First-principles data

- ZnCa2P2 [#14]: r²SCAN E_f -1.13 eV atom⁻¹
- Sn3Rh4MgSr2 [#115]: r²SCAN E_f -0.66 eV atom⁻¹
- C24H24MnN6O10 [P-1]: r2SCAN+rVV10 E_f -0.28 eV atom⁻¹
- Bi5Se8 [#216]: r2SCAN+rVV10 E_f -0.31 eV atom⁻¹
- TiSi2O6 [Pbca]: r²SCAN E_f -3.07 eV atom⁻¹
- SnZn8Au2 [#12]: r²SCAN E_f 0.01 eV atom⁻¹
- TlBa3US6 [R-3c]: r2SCAN+rVV10 E_f -1.99 eV atom⁻¹
- NpGaLiCl6 [#102]: r2SCAN+U E_f -1.76 eV atom⁻¹